the (100) surface of rock salt (Fm-3m) ZnO (bare, lowest termination found) was studied in r²SCAN+rVV10 (remark: not checked against measurements), where its surface energy equals 1.08 J/m2.